Simulation summary

Compound, Space group, Case, Method, Remark, Result
single Re adatom on bare C54-TiSi2(001), -, unreacted with the surface, r2SCAN+rVV10, "this method missed its lab check; rests on an intact structure that is metastable against reacting with the surface; the thin slab distorts; the surface is metastable, as it has a lower form", energy released on adsorbing a free atom from vacuum (positive if exothermic) 5.61 eV
SiF2(CH3)2* dissociation into SiF2CH3* and CH3* on Pt(111), -, -, optB88-vdW//rev-vdW-DF2, the same calculation in rev-vdW-DF2 missed its lab check, activation energy (Ea) relative to the adsorbed reactant state 1.23 eV; transition-state energy referenced to the vapor-phase reactant 0.73 eV
ordered Hf0.5Zr0.5O2, "Pc, no. 7", "Sc_Hf–v_O complex, polar orthorhombic phase, Hf and Zr in alternate (001) planes, charge +2, spin 1/2, on the O site with 2 Hf and 1 Zr at a mean 2.11 Å, about C1 symmetry, nucleus: Zr with 7 O at 2.09 to 2.22 Å, 2.17 Å from the atom with the most spin", r2SCAN on HSE06 geometries, the isotropic part lacks core polarization; in a test radical the isotropic part was over 25% off the all-electron value, axial hyperfine parameter b of ⁹¹Zr (defined by A∥ = a + 2b) 0.52 MHz
adsorbed antimony cluster of 2 atoms on clean InP(110), -, "lowest form found, unreacted with the surface", r2SCAN+rVV10, this method missed its lab check, Eb = [n E_adatom/slab − E_cluster/slab − (n − 1) E_slab]/n 0.34 eV; E_detach (one atom to an isolated adatom) 0.68 eV; energy released per atom on forming the adsorbed cluster from free gas-phase atoms (positive if exothermic) 2.36 eV
"CH3CH2CH2CH adsorbed on the Al/Cu-terminated (001) surface of η2-CuAl, indexed with b < c < a", -, -, rev-vdW-DF2, -, net charge of the adsorbed species by Bader analysis -1.30 e; work function shift on adsorption at 1 adsorbate per 1.23 nm² 0.05 eV; top harmonic vibrational frequency of the adsorbed species 3004 cm-1
"hydroxylated monoclinic HfO2(001), with 7.6 bridging OH per nm²", -, "reaction O-H* + MgCp2 → O-Mg(C5H5)* + CpH (first ligand exchange), 1.06 nm² cell", RPBE//r2SCAN+rVV10, r2SCAN+rVV10 missed its lab check on barriers; a higher saddle may lie on the way, activation energy with respect to the adsorbed reactant 0.16 eV; saddle-point energy relative to the separated reactants 0.90 eV; backward barrier from the adsorbed products 1.19 eV
the transition state of the gas-phase insertion Ti(N(CH3)2)2Cl2 + SiF2 → Ti(N(CH3)2)2(SiClF2)Cl, -, singlet path, ωB97X-D3(BJ), -, breaking titanium–chlorine bond distance 2.38 angstrom; Mayer bond order (MBO) of the Ti–Cl bond being broken 0.72; bond-forming Ti···Si distance 2.80 angstrom; forming-bond Ti-Si Mayer BO 0.47; bond-forming Si···Cl distance 2.53 angstrom; forming-bond Si-Cl Mayer BO 0.43
monoclinic β-Ga2O3 (C2/m) with 4.17% of the Ga atoms replaced by Re (1.6×10²¹ cm⁻³), -, "periodic array of neutral dopants, site beside 6 O, at the undoped r2SCAN lattice, site symmetry m, no spin-orbit coupling", HSE06 on r2SCAN geometries, not checked against measurements, calculated mean energy of the lowest majority-channel Re d in-gap level relative to the valence band top 2.89 eV; calculated bottom of the lowest majority-spin Re d level in the gap (above the valence band edge) 2.79 eV; calculated upper edge of the lowest majority-spin Re d impurity band in the gap above the valence band edge 2.98 eV; filling of the lowest majority-spin Re d level in the gap 100 %; share on Re of the lowest majority-spin Re d level in the gap 76 %
CH3CCH adsorbed on Al/Cu-terminated θ-CuAl2(101), -, -, optB88-vdW//rev-vdW-DF2, the same calculation in rev-vdW-DF2 missed its lab check, "adsorption energy, with more negative values meaning stronger binding -1.95 eV; E_f (vs. CH4(g), H2(g)) 2.82 eV"
a-In–Ga–Zn–O with cation ratio In:Ga:Zn = 5:1:6, -, "Zn atom (neighbours O at 2.00, 2.01, 2.09 and 2.21 Å; H at 1.71 Å; nearest metal Zn at 2.85 Å; 1.71 Å from the defect) at interstitial H (charge -1; as H on metal; nearest metals Zn at 1.7 Å, In at 1.9 Å, Zn at 2.2 Å, Zn at 3.3 Å and Zn at 3.3 Å)", LAK on r2SCAN geometries, such values missed their lab check; a learned potential made the glass; usually not the lowest form at this charge, C_Q (e²qQ/h) of ⁶⁷Zn 18.4 MHz; quadrupolar asymmetry parameter ηQ 0.70
fully strained Si0.5Ge0.5 epilayer on (001)-oriented silicon, -, Ge atom (bonded to 1 Si at 2.42 Å and 2 Ge at 2.48 to 2.53 Å; 2.0 Å from the defect's centre; 1.8 Å into the Si0.5Ge0.5 from the interface) at a Si vacancy (charge -2; 0.7 Å into the Si0.5Ge0.5 from the interface) in a stack, PBEsol ΔSCF on HSE06 geometries, atoms' shifts narrowly missed their lab check; one small model of the interface, final-state relaxation contribution to the Ge 2p BE shift vs. the same atom with no defect -0.10 eV
"aqueous conversion of [As(C2O4)(OH)2]⁻ (seesaw, singlet, ligand bound by 2 carboxyl O) to [AsO(C2O4)]⁻ (trigonal pyramidal, singlet, ligand bound by 2 carboxyl O)", -, "balanced by liquid water; ligand, in any protonation state: oxalate", ωB97M-V/SMD//B3LYP-D4 with no outer waters, not checked against measurements, "standard Gibbs energy change (ΔG°, 25 °C) 13.0 kJ mol⁻¹"
"Al–(Me-amd) bond cleavage in Al(Me-amd)I2* on Al-terminated Ni2Al3(10-11), giving AlI2* + Me-amd*", -, "Me-amd: N,N'-dimethylacetamidinate", RPBE//rev-vdW-DF2, "an adsorbate has partly split; only an estimate, as no saddle converged", activation energy (Ea) relative to the adsorbed reactant state 1.24 eV
the aqueous cleavage of the In-As bond of In(OH)2(H2O)-AsH2 (a cluster model of InAs) by HF, -, "1 further explicit water, etchant at 1 mol/L, a path on which the metal first binds the new group", PBE0-D3(BJ)/SMD//B3LYP-D4, this method missed its lab check; includes the metal's uptake of water; the metal may hold too few waters, "relative Gibbs energy of the pre-reactive complex (25 °C, separated reactants as zero) -18.6 kJ mol⁻¹; first transition-state free energy with respect to infinitely separated reactants (indium–fluorine bond formation and hydrogen transfer, 25 °C) 9.8 kJ mol⁻¹; free-energy difference at 25 °C (first intermediate, with the bond intact and a non-water entering group attached to the metal, minus separated reactants) -34.3 kJ mol⁻¹; Gibbs free energy of TS2 (3 H transfers) relative to the separated reactants at 25 °C 58.7 kJ mol⁻¹; ΔG(IM2) relative to isolated reactants (bond unbroken, new metal-bound group other than H₂O, T = 25 °C) 28.4 kJ mol⁻¹; free energy of the third transition state (In-As bond breaking) with respect to the isolated reactants at 25 °C 40.7 kJ mol⁻¹"
a-SiO2 surface at a coverage of 4.1 F nm⁻², -, "etch step (*O)SiF3 + *Si-F → *O-*Si + SiF4(g) (SiF4 leaving, with a neighbour's F; once the site has reacted with 2 HF), at the Si that starts bonded to F at 1.56, F at 1.57, F at 1.57 and O at 1.60 Å, whose 1.60 Å bond breaks, 1.45 nm² cell", HSE06-D3(BJ)//r2SCAN+rVV10 with a ωB97M-V cluster correction, "r2SCAN+rVV10 missed its lab check on barriers; one patch of a glass that a learned potential made; one site of one small amorphous model; the surface is metastable, as it has a lower form", reaction barrier 3.41 eV; backward barrier from the surface-bound products 1.28 eV
alpha-Al2O3, R-3c, "N on O's site next to Si on Al's site, charge -2, C1 symmetry, atom: the defect's N, with 1 Si and 3 Al as neighbours", r²SCAN, -, single-atom spring constant k_max along the stiffest direction with all other atoms clamped 38.7 eV/Å²; middle eigenvalue of the on-site force-constant matrix with all other atoms held fixed 27.5 eV/Å²; self-force constant along the softest principal axis with the rest of the lattice frozen 16.5 eV/Å²
"BSG (Si30B8O72, B:Si = 4:15)", -, "reaction B-O + H2 → B-H + H-O of one molecule with one B-O bond, at one 1.36 Å bond picked as typical, with the attacked B bonded to 3 O, and the leaving O to 1 B and 1 Si at an angle of 149° to the bond", rev-vdW-DF2 on r2SCAN+rVV10 geometries, not checked against measurements; the glass is a bond-switching model, pre-reaction complex (PRC) formation energy from the free gas molecule and the empty glass host -0.09 eV
reaction Ir(EtCp)(cod)* → Ir(cod)* + (EtCp)* on Ir(111) precovered with 5.6 CO per nm², -, "1.61 nm² cell, cod: 1,5-cyclooctadiene", harmonic transition-state theory on rev-vdW-DF2, "this method missed its lab check on clean surfaces' barriers; the barrier may be too high, as the path starts above the reactants' lowest state; any barrier to entering the layer is left out; DFT didn't follow the whole path; may be too fast, as any rise to the separated fragments isn't counted", "log10(sr) at 300 °C, with sr the reactive sticking coefficient without blocking by the layer -4.6"
"aqueous cleavage of the Si-C bond of SiH-CH2 at a corner of the cage Si4(CH2)6, whose other corners bear H (a cluster model of SiC) by water", -, "3 further explicit waters, in pure water, associative path", ωB97M-V/SMD//B3LYP-D4, this method missed its lab check; the change with temperature is unreliable, "effective activation Gibbs energy at 80 °C (maximum rise above the lowest preceding minimum, reactants included) 226.5 kJ mol⁻¹; lg(k/s⁻¹) per bond from Eyring theory in pure H2O at 80 °C -20.6; effective activation Gibbs energy at 160 °C (maximum rise above the lowest preceding minimum, reactants included) 238.7 kJ mol⁻¹; lg(k/s⁻¹) per bond from Eyring theory in pure H2O at 160 °C -15.8"
rhombohedral molybdenum disulfide, -, "Sc_Mo defect, in the growth that favours it most, with chemical potentials relative to the elements of -5.54 eV for Sc and -2.97 eV for Mo", r2SCAN+rVV10 with HSE06 band edges, an unsure finite-size correction; not checked against measurements, defect formation energy at the valence band maximum (q = -3) 5.21 eV
gaseous PO2(OH), -, name: hydroxodioxophosphorus, G0W0@ωB97X-D3(BJ)//ωB97X-D3(BJ), -, "electron binding energy of occupied level 7, numbered downward from the highest with degenerate levels taken together 16.6 eV; electron binding energy of occupied level 8, numbered downward from the highest with degenerate levels taken together 17.8 eV"
"bond-breaking step MoF6* → MoF5* + F* on oxygen-precovered molybdenum (321), 10.8 O nm⁻²", -, 1.11 nm² cell, harmonic transition-state theory on rev-vdW-DF2, "this method missed its lab check on clean surfaces' barriers; the layer rearranges into a higher form than its reference, and a lower one may exist; may be too fast, as any rise to the separated fragments isn't counted; further bonds break past the saddle", "log10(sr) at 300 °C, with sr the reactive sticking coefficient without blocking by the layer 0.0"
AlIr, "Pm-3m, no. 221", Cd_Ir defect, r²SCAN, not checked against measurements; the ideal crystal is unstable in this method, "Cd impurity formation energy, referenced to bulk Cd and bulk Ir 3.35 eV"
"Ce-substituted InGaZnO4 (R3m, 11.1% of the Zn sublattice, 1.4×10²¹ cm⁻³)", -, "crystal with Ga and Zn in separate layers, periodic array of neutral dopants, at the undoped r2SCAN lattice, no spin-orbit coupling", LAK on r2SCAN geometries, not checked against measurements, "dopant scattering strength for electrons 1.51 eV from the band edge at scattering vector 0.73 Å⁻¹, as rms matrix element times cell volume 6 eV Å³"